First-principles data

GaCl adsorbed on the clean Cu(111) surface, molecular adsorbate, areal density 1.14 nm⁻² by RPBE -> shortest bond from adsorbate Ga to surface Cu 2.47 Å